Compound; Symmetry; System; Functional; Result
Cd2SiO4; Pbam; -; PBEsol; "mass per unit volume 6.931 g/cm^3; mean NN distance 1.940 angstrom; lattice parameter a 5.421 angstrom; b lattice parameter 9.632 angstrom; unit-cell parameter c 2.908 angstrom; average bond length from Si to its 6 closest atoms 1.846 angstrom"
δ-GaSe; P63mc; sheet, 1 layer; PBE+D3(BJ); "mean NN distance 2.469 angstrom; out-of-plane distance between the outermost atoms 4.835 angstrom; lattice parameter a 3.776 angstrom"